First-principles data

[r2SCAN+rVV10] SnTe5(1 0 -1) surface (space group No. 10): work function = 4.71 eV
[DFT-PBEsol] AcCuSb2(1 1 6) surface (space group No. 139): work function = 3.73 eV
[DFT (r2SCAN)] Co5Y(30-31) surface (space group No. 191): work function = 3.84 eV
[r2SCAN+D4] Cu2HO3SSeY2(0001) surface (space group No. 164): work function = 5.66 eV
[DFT (r2SCAN)] HoPt(1 0 1) surface (space group No. 63): work function = 3.45 eV
[DFT (r2SCAN)] CdCu4Th(1 1 0) surface (space group No. 216): work function = 4.15 eV
[DFT (r2SCAN)] B4BeW4(1 5 1) surface (space group No. 63): work function = 4.78 eV
[DFT (r2SCAN)] Zr3As (space group P42/n), (001) surface: work function = 3.77 eV
[DFT (r2SCAN)] Ca9O9Ru2(1 1 4) surface (space group No. 139): work function = 2.10 eV
[r2SCAN+rVV10] Ba3Bi7Pt2(2 0 -1) surface (space group No. 10): work function = 3.48 eV
[DFT (r2SCAN)] As2Hf3(2 0 1) surface (space group No. 62): work function = 3.78 eV
[DFT (r2SCAN)] Ti6Ru7Be (space group R-3), (10-10) surface: work function = 4.22 eV